HSE06 gives Zn<sub>2</sub>Sn<sub>2</sub>Sb<sub>3</sub>P in C2, No. 5 a computed bandgap energy of 0.62 eV.